Co2Ag3Cu (P2/m), at a pressure of 1.5 GPa; EAM (force field); volume per atom 14.3 A^3/atom
Cu2InAlS4 (I-4); SevenNet-l3i5 (machine-learned potential); E_f -0.66 eV/atom
NbMoN2 (P63/mmc); DFT-LDA (remark: without LO-TO splitting); highest Γ-point phonon frequency 619 1/cm
sinoite (disilicon dinitride oxide), -4.5% equibiaxial strain in (001), other strain components zero; DFT (PBEsol) (remark: without LO-TO splitting); highest Γ-point phonon frequency 1072 1/cm
In4GaAlP6 (Cm); DFT (PBE); hole effective mass m_h* harmonically averaged over directions 0.187 m0
CdPbSe2 (P-4m2); DFT (PBEsol); volume per atom 33.3 A^3/atom
TiSn2S6 (P-3m1), biaxially strained by -1.6% in the (0001) plane; CHGNet 0.3.0+D3(BJ) (machine-learned potential); strain energy E_s 3.787 meV per atom; mean biaxial stress (tension positive) -1.672 GPa
antimony(III) sulfide (Sb2S3), two-dimensional structure, isotropic in-plane strain of +2%; DFT (PBE); E_vac − E_CBM 4.88 eV
ordered W0.5Mo0.5N (C2/c); PET-MAD-S 1.6 (machine-learned potential); Voigt–Reuss–Hill shear modulus 177.5 GPa; aggregate Young's modulus Y (VRH) 450.7 GPa
ordered InSe0.75S0.25, two-dimensional structure, isotropic in-plane strain of +2.4%; DFT (PBE); electron band mass 0.19 m0
HfSi3O8 (C2/m); DFT (PBEsol); volume per atom 8.9 A^3/atom
Eu6AgIn (P-6m2); PET-OMat-S (machine-learned potential); volume per atom 34.1 A^3/atom